Simulation summary

- Sr3LaZn4 (P4/mmm): DFT-r2SCAN states at the Fermi level 0.62 per eV per atom
- double perovskite Mn$_{2}$CrSbO$_{6}$: r²SCAN+U electrons per atom (filled shells, Mn 3d) 5.2, band centre from the valence band top (filled shells, Mn 3d) -2.26 eV, electrons per atom (filled shells, Cr 3d) 4.1, band centre from the valence band top (filled shells, Cr 3d) -2.51 eV, electrons per atom (filled shells, Sb 5s) 0.7, band centre from the valence band top (filled shells, Sb 5s) -9.09 eV
- NaNi4(PO4)3 (Pnnm): r²SCAN+U nearest neighbours (P–O) 1.50 Å, nearest neighbours (Ni–O) 1.94 Å, nearest neighbours (Na–O) 2.47 Å
- C14H18F2N6O6 (P-1): r²SCAN+rVV10 elastic constant (C24) 5.1 GPa, elastic constant (C25) -5.5 GPa, elastic constant (C26) -6.8 GPa, elastic constant (C34) 8.4 GPa, elastic constant (C35) -7.0 GPa, elastic constant (C36) -10.9 GPa
- intermetallic Au$_{4}$Zn$_{3}$ (R-3m): DFT-r2SCAN calculated band gap 0.00 eV
- intermetallic V$_{3}$FePt$_{12}$ (P4/mmm): DFT-r2SCAN net magnetic moment 0.57 μB/atom
- Y$_{2}$Ni$_{2}$Si$_{2}$C (C2/m): DFT-r2SCAN interband ε2 (3 eV) 12, interband ε2 (5 eV) 8.7
- cesium technetium fluoride Cs$_{2}$TcF$_{6}$ (P-3m1): DFT-r2SCAN electrons per atom (filled shells, Cs 5p) 6.0, band centre from the valence band top (filled shells, Cs 5p) -6.54 eV, electrons per atom (filled shells, Tc 4d) 4.5, band centre from the valence band top (filled shells, Tc 4d) -3.14 eV, electrons per atom (filled shells, F 2p) 5.6, band centre from the valence band top (filled shells, F 2p) -3.85 eV
- radium strontium plutonium oxide Ra$_{2}$SrPuO$_{6}$ (P2$_{1}$/c): r²SCAN shifted to the HSE06 gap onset of direct absorption at 1 per μm 3.01 eV, calculated onset above band gap 0.17 eV, onset of direct absorption at 10 per μm 4.31 eV, direct absorption at 589 nm 0.00 per μm, efficiency of an ideal solar cell 0.5 μm thick by direct absorption 1.9 %
- sodium calcium plutonium fluoride NaCaPuF$_{6}$ (P3): r²SCAN shifted to the HSE06 gap refractive index at 589 nm (across c) 1.53, refractive index at 589 nm (along c) 1.55
- intermetallic CrMn$_{2}$Ni$_{9}$ (P4/mmm): DFT-r2SCAN nearest neighbours (Cr–Ni) 2.49 Å, nearest neighbours (Ni–Ni) 2.49 Å, nearest neighbours (Mn–Ni) 2.50 Å
- potassium silver phosphide K$_{2}$AgP (Cmcm): r²SCAN+rVV10 formation energy -0.44 eV/atom
- CsH$_{2}$SI (Pmma): r²SCAN+rVV10 shifted to the HSE06 gap refractive index at 589 nm (along a) 1.68, refractive index at 589 nm (along b) 1.79, refractive index at 589 nm (along c) 1.75
- Y3Ag2Al4 (C2/m): DFT-r2SCAN plasma frequency 3.31 eV, rms Fermi velocity 4.34 ×10⁵ m/s, resistivity times mean free path 21.1 ×10⁻¹⁶ Ω m², lowest plasma frequency 2.73 eV, highest plasma frequency 3.79 eV, resistivity times mean free path along best axis 15.8 ×10⁻¹⁶ Ω m²
- lithium tin vanadium oxide Li$_{4}$SnVO$_{6}$ (C2): r²SCAN+U shifted to the HSE06 gap onset of direct absorption at 1 per μm 3.03 eV, calculated onset above band gap 0.11 eV, onset of direct absorption at 10 per μm 3.14 eV, direct absorption at 589 nm 0.00 per μm, efficiency of an ideal solar cell 0.5 μm thick by direct absorption 3.0 %
- niobium disulfide (NbS$_{2}$) (P1): r²SCAN+rVV10 nearest neighbours (Nb–S) 2.47 Å